First-principles data

We ran r2SCAN on a Si-for-B substitution next to a vacant B site (Si_B–Va_B) in cubic boron nitride (q = -2) (remark: such values missed their lab check) and found that its initial-state N 1s BE shift vs. pristine bulk (one atom, 1.1 Å from defect center) is -3.32 eV, its average initial-state N 1s core-level shift (CLS, binding-energy scale) from pristine bulk for 2 atoms in the shell 2.1 Å from the defect center, lower in value of the shell's 2 environments is -3.74 eV, its average initial-state N 1s core-level shift (CLS, binding-energy scale) from pristine bulk for 2 atoms in the shell 2.1 Å from the defect center, higher in value of the shell's 2 environments is -0.90 eV, its N 1s binding energy shift from the defect-free crystal in the initial-state approximation, for one atom 2.8 Å from the defect centre (lower value of 2 site types at this distance) is -3.93 eV and its N 1s BE shift vs. defect-free bulk in the initial-state approximation (single atom 2.8 Å from the defect centre, higher-valued of 2 environments at this distance) is -0.79 eV.
When a Ga-for-Al substitution next to a Ge-for-Al substitution (Ga_Al–Ge_Al) in 2H-aluminum nitride (q = -1) is calculated with r2SCAN (remark: such values missed their lab check), the initial-state N 1s BE shift vs. pristine bulk (one atom, 4.6 Å from defect center) is -0.97 eV, the initial-state N 1s BE shift vs. pristine bulk (one atom, 5.1 Å from defect center) is -0.96 eV and the initial-state N 1s BE shift vs. pristine bulk (one atom, 5.6 Å from defect center) is -0.94 eV.